Calculated properties

According to DFT (r2SCAN), La₂Ag₃AuSn₄ (#115) has a formation energy per atom of -0.5 eV atom⁻¹.

According to r2SCAN+rVV10, Rb₄AsCl (#141) has a formation energy per atom of -1.0 eV atom⁻¹.

According to DFT (r2SCAN), Sc4AuGaO (Cmcm) has a formation energy per atom of -1.4 eV atom⁻¹.

At the DFT (r2SCAN) level, Mg₄In₅Bi₂ (#2) shows a formation energy per atom of -0.1 eV atom⁻¹.

According to DFT (r2SCAN), BaSrCaAu₂ (#12) has a formation energy per atom of -0.7 eV atom⁻¹.

At the r2SCAN+rVV10 level, InGeS₃ (#12) shows a formation energy per atom of -0.5 eV atom⁻¹.

According to DFT (r2SCAN), Na₂RhH₂F₈ (#12) has a formation energy per atom of -2.2 eV atom⁻¹.

According to DFT (r2SCAN), Rb2TlBiO4 (I-4) has a formation energy per atom of -1.2 eV atom⁻¹.

According to DFT (r2SCAN), KPb4O8 (Cm) has a formation energy per atom of -1.1 eV atom⁻¹.

According to DFT (r2SCAN), Mg₃Ni₄In (#123) has a formation energy per atom of -0.1 eV atom⁻¹.

According to DFT (r2SCAN), La2CuAu3Si4 (P-4m2) has a formation energy per atom of -0.6 eV atom⁻¹.

According to DFT (r2SCAN), VCoNi₂ (#38) has a formation energy per atom of -0.2 eV atom⁻¹.

At the DFT (r2SCAN) level, LiCm₂IrO₆ (#14) shows a formation energy per atom of -2.5 eV atom⁻¹.

According to r2SCAN+rVV10, AlPS₄ (#112) has a formation energy per atom of -0.7 eV atom⁻¹.

According to DFT (r2SCAN), Sc₃AsN (#63) has a formation energy per atom of -1.5 eV atom⁻¹.

At the DFT (r2SCAN) level, Y₃Mg₃AgGa₂ (#189) shows a formation energy per atom of -0.5 eV atom⁻¹.

At the r2SCAN+rVV10 level, SrGa₂NpBr₈ (#10) shows a formation energy per atom of -1.4 eV atom⁻¹.

According to DFT (r2SCAN), TbNi₃Ga₂ (#191) has a formation energy per atom of -0.6 eV atom⁻¹.

At the DFT (r2SCAN) level, YMg₂Ag₂ (#139) shows a formation energy per atom of -0.2 eV atom⁻¹.

At the DFT (r2SCAN) level, CaLaAl₂Si₂ (#164) shows a formation energy per atom of -0.6 eV atom⁻¹.

At the DFT (r2SCAN) level, CaGa4 (C2/m) shows a formation energy per atom of -0.4 eV atom⁻¹.

According to DFT (r2SCAN), Zr₂TiNiIr₂Al₃ (#38) has a formation energy per atom of -0.9 eV atom⁻¹.

At the r2SCAN+rVV10 level, Rb₃LaSb₂Te₆ (#12) shows a formation energy per atom of -1.0 eV atom⁻¹.

According to DFT (r2SCAN), HfPd₂Pt (#139) has a formation energy per atom of -0.9 eV atom⁻¹.

At the DFT (r2SCAN) level, HfFeB₂ (#62) shows a formation energy per atom of -0.6 eV atom⁻¹.

According to DFT (r2SCAN), HfNbN (#156) has a formation energy per atom of -1.2 eV atom⁻¹.

At the DFT (r2SCAN) level, BaMg₂PtAl (#123) shows a formation energy per atom of -0.6 eV atom⁻¹.

At the r2SCAN+rVV10 level, Rb₂CePu₂S₆ (#12) shows a formation energy per atom of -2.0 eV atom⁻¹.

According to DFT (r2SCAN), LiSi₂BO₆ (#72) has a formation energy per atom of -2.8 eV atom⁻¹.

According to r2SCAN+rVV10, C2HCsN8 (Pc) has a formation energy per atom of 0.0 eV atom⁻¹.

At the r2SCAN+rVV10 level, Na₃La₂TmTe₆ (#12) shows a formation energy per atom of -1.6 eV atom⁻¹.

According to DFT (r2SCAN), Ru2NbGe (I4/mmm) has a formation energy per atom of -0.4 eV atom⁻¹.